compound	theory	remark	d<sub>min</sub>(Rh_ads-Rh_surf) [Å]	nearest surface Rh distance from adsorbate C [Å]	intra-adsorbate Rh–O bond length [Å]	longest carbon-oxygen bond length in the adsorbate [Å]	longest rhodium-carbon bond length in the adsorbate [Å]
Rh(CO)4 adsorbed on Rh(111)	rev-vdW-DF2	a ligand is bound by another atom than usual	2.71	1.97	2.38	1.22	2.05